solid Zn(tBu)2, molecular crystal, space group Pnma, 4 formula units per primitive cell by rev-vdW-DF2 → mean Zn-C bond length 1.985 Å, shortest intermolecular H-H contact 2.30 Å, shortest intermolecular C-H contact 2.90 Å, shortest intermolecular C-C contact 3.67 Å, shortest intermolecular Zn-C contact 3.76 Å